Q: What does DFT-r2SCAN give for GeSi7C2 (R3m, no. 160) (-1.5% biaxial strain in (11-20), no Poisson relaxation)?
A: The mean nearest-neighbour distance is 2.099 Å, the shortest Ge nearest-neighbour distance is 1.976 Å and the distance from germanium to the furthest atom in its first coordination sphere is 2.138 Å.

Task: estimate the DFT-PBEsol result for PbGe3SSe3 (Cm) (-2.25% uniaxial strain along [010], other dimensions held).
Answer: strain energy per atom 4.005 meV/atom and tension-positive uniaxial stress -2.559 GPa

Task: estimate the DFT-PBEsol result for Hf5Mn4Cu (P4/mmm, no. 123) (+2.4% uniaxial strain parallel to [110]).
Answer: average volume per atom 15.6 A^3/atom

Task: estimate the PET-OMat-S+D3(BJ) (machine-learned potential) result for Mo4S6TeSe (P1, no. 1).
Answer: enthalpy of formation -0.88 eV per atom

Task: estimate the DFT-PBEsol result for Ba2ZrO2Se2 (I4/mmm, no. 139) (keeping the Sr2ZrO2Se2 lattice).
Answer: elastic constant C33 159.2 GPa, elastic constant C44 26.20 GPa, Poisson's ratio ν_H in the Hill approximation 0.293, polycrystalline longitudinal sound velocity 5.200 km s⁻¹, transverse wave speed c_T in a polycrystalline solid 2.813 km s⁻¹ and Θ_D (elastic) 344.6 K

Task: estimate the PET-OMat-S (machine-learned potential) result for SrCaMgAl7 (P-4m2, no. 115).
Answer: Hill shear modulus 23.84 GPa, VRH Young's modulus 61.79 GPa, elastic constant C11 80.85 GPa, elastic constant C12 31.06 GPa, elastic constant C13 31.35 GPa and elastic constant C33 108.6 GPa

Q: What does DFT-r2SCAN give for Sc5Fe4Cu (P4/mmm) (remark: doubtful: it includes the strain energy of another functional's geometry)?
A: The enthalpy of formation is 0.08 eV per atom.

Task: estimate the r²SCAN+rVV10 result for V12Cu3Ni (I4/mmm, no. 139) (keeping the Ti12Cu3Ni lattice).
Answer: DOS within ~0.4 eV of E_F 1.561 states/eV per atom